Computed values

GGA-PBEsol gives LiVNO in No. 59 a K_0 of 175 GPa.